When a (112̄0)-oriented surface of KRhTe₂ [R3m] (4.1 Å thick film) is calculated with hybrid DFT (HSE06), the calculated bandgap energy is 0.00 eV. Experimentally, bulk Au3Cu (ordered L1_2, Pm-3m) has a band gap of 0 eV (metallic, no gap). When the (0001) surface of Au3Cu [P63/mmc] (11.7 Å film) is calculated with hybrid DFT (HSE06), the calculated bandgap energy is 0.00 eV. When a (100)-oriented surface of cesium tetrafluoroantimonate(III) [C2] (11.3 Å thick film) is calculated with r2SCAN+D3(BJ)-ATM, the calculated bandgap energy is 4.81 eV. When RuAgAuO₅ [Imm2] is calculated with HSE06+D3(BJ), the calculated bandgap energy is 1.70 eV. When a (001)-cut slab of CaIn₂Ir₄Ge₄ (roughly 13 angstroms thick, using the ordered phase's crystallographic axes, outermost germanium atoms replaced by lead) is calculated with DFT (r2SCAN), the calculated bandgap energy is 0.00 eV. We ran r2SCAN+SOC on the (11-20) surface of Pd3AuSn6 [R-3m] (6.6 Å film) and found that its calculated bandgap energy is 0.00 eV. When a (100)-oriented surface of perovskite LuGaO₃ [Pnma] (5.5 Å thick film) is calculated with HISS, the calculated bandgap energy is 4.81 eV. We ran r2SCAN+SOC on HfTi₄N₄ [I4/m] and found that its calculated bandgap energy is 0.00 eV. When ordered Sc₀.₇₅In₀.₂₅N [Pmmn] is calculated with HSE12, the calculated bandgap energy is 1.98 eV. When a (101̄1)-oriented surface of lanthanum yttrium oxide [P6/mmm] (8.1 Å thick film) is calculated with HSE12, the calculated bandgap energy is 4.12 eV. We ran DFT (PBEsol) on a (010)-oriented surface of Yb₂OS₂ [P2₁/c] (10.0 Å thick film) (remark: 4f levels left out) and found that its calculated bandgap energy is 2.29 eV. When a (110)-oriented surface of MoCu [P4/mmm] (3.6 Å thick film) is calculated with r2SCAN+rVV10, the calculated bandgap energy is 0.00 eV. We ran sX-LDA on a (110)-oriented surface of Bi₃SbS₆ [Cmc2₁] (8.5 Å thick film) and found that its calculated bandgap energy is 1.90 eV. We ran vdW-DF-cx on the (100) surface of MnFeGe [Pnma] (12.8 Å film) and found that its calculated bandgap energy is 0.00 eV. When a (112̄0)-oriented surface of InAl₂B₂As₅ [R3m] (7.6 Å thick film) is calculated with HISS, the calculated bandgap energy is 1.71 eV. We ran hybrid DFT (HSE06) on a (001)-oriented surface of V₄CuTe₈ [F4̄3m] (16.1 Å thick film) and found that its calculated bandgap energy is 0.00 eV.